reactant-side complex (gas-phase protolysis, SiH2FN(CH3)2 + HF → SiHF2N(CH3)2 + H2), singlet; PW6B95-D3(BJ)//ωB97X-D3(BJ) (remark: not checked against measurements); ΔH(298 K) relative to separated reactants -26.3 kJ mol⁻¹